DFT (PBE) gives a (010) slab of monoclinic PdNiSi2 (P21/m) (6.8 Å thin film) (remark: doubtful) an electronic density of states near the Fermi level (within about 0.2 eV) of 0.439 states/eV per atom.
PBEsol+U predicts that a H_{i}× center in tetragonal YVO4 (I41/amd) (simulation box of 36 atoms) has a net magnetic moment of the simulation cell (spin only) of 1 Bohr magnetons and a maximum local spin moment of 0.932 Bohr magnetons.
DFT (PBE) gives orthorhombic Pb3SSeTe (Imm2) a cell volume per atom of 30.7 Å³/atom.
DFT (r2SCAN) predicts that the (001) surface of Ru2Rh (Cmcm) (8.5 Å film) (remark: doubtful: it includes the strain energy of another functional's geometry) has a specific surface energy of 2.64 J m⁻².
DFT (PBEsol) gives Ge5Si3 (P1) a computed largest E_g near the Fermi energy of 0.456 eV and a computed HOMO-LUMO energy gap ΔE_HL of 0.456 eV.
optB88-vdW predicts that rhombohedral MgZnTe2 (R3m) has a computed bandgap of 1.32 eV.
PET-MAD-S 1.6 (machine-learned potential) gives a (100) slab of monoclinic Pb5Se3Te2 (C2/m) (12.7 Å thin film) a specific surface energy of 0.33 J m⁻².
Stillinger-Weber (force field) predicts that triclinic Cd4ZnHgSSe5 (P1) has an arithmetic mean of the Voigt and Reuss shear moduli of 30.33 GPa, a VRH-averaged elastic modulus E of 77.22 GPa, a max. Γ phonon freq. (computed cell) of 360.1 cm⁻¹, a ΔH_mix relative to Cd4Hg2SSe5 (Cm) and Cd4Zn2SSe5 (Cm) of 0.019 meV/atom, a VRH Poisson's ratio of 0.273 and a polycrystalline longitudinal sound velocity of 4.028 km/s.